## TiHfCN (I-4m2), V substituting for Ti, 1 in 8
r²SCAN results
density of states within about 0.4 eV of the Fermi level: 0.290 states/eV per atom

## GaInAsSb (R3m), Mg<sub>In</sub>, on 1 of 7 sublattice sites
optB88-vdW results
remark: doubtful
density of states within about 0.4 eV of the Fermi level: 0.161 states/eV per atom

## beta-AuTi<sub>3</sub> (Pm-3n), Li<sub>Au</sub>, on 1 of 8 sublattice sites
LDA results
density of states within about 0.4 eV of the Fermi level: 1.209 states/eV per atom

## cesium tantalum chloride Cs<sub>2</sub>TaCl<sub>6</sub> (Fm-3m), Bi<sub>Ta</sub>, on 1 of 4 sublattice sites
LDA results
remark: doubtful: the average over energy may be far from the value at the Fermi level itself, and can even change the other way
density of states within about 0.4 eV of the Fermi level: 0.322 states/eV per atom

## orthorhombic IrSi
rSCAN results
density of states within about 0.4 eV of the Fermi level: 0.350 states/eV per atom

## GeSi2C2Sn (P3m1), neutral Ge vacancy, 24-atom cell
LDA results
density of states within about 0.4 eV of the Fermi level: 0.207 states/eV per atom

## Rh-Ni-Al compound RhNiAl<sub>2</sub> (P4/mmm)
PBE results
density of states within about 0.4 eV of the Fermi level: 0.416 states/eV per atom

## ordered Hf<sub>0.5</sub>Ti<sub>0.5</sub>Ge (Amm2)
PBEsol results
density of states within about 0.4 eV of the Fermi level: 0.518 states/eV per atom

## cesium silver fluoride CsAgF<sub>3</sub> (I4/mcm)
MS2 results
density of states within about 0.4 eV of the Fermi level: 0.243 states/eV per atom

## SiC (Pm), O<sub>C</sub> (site 2 of 6), on 1 of 12 sublattice sites
GFN1-xTB (tight binding) results
density of states within about 0.4 eV of the Fermi level: 0.085 states/eV per atom

## Ru-Pt compound Ru<sub>3</sub>Pt (Pm-3m)
PBEsol results
density of states within about 0.4 eV of the Fermi level: 1.021 states/eV per atom
Drude plasma energy (mean over directions): 8.927 eV
resistivity times mean free path, ρλ (mean over directions): 4.056 10⁻¹⁶ Ω m²
energy of mixing from Pt and Ru in the Fm-3m structure: -32.39 meV/atom

## Sn<sub>3</sub>Ge<sub>4</sub>C (P-43m)
LDA results
density of states within about 0.4 eV of the Fermi level: 0.305 states/eV per atom
energy of mixing from Sn3C5 and Sn3Ge5 in the P-43m structure: 159.6 meV/atom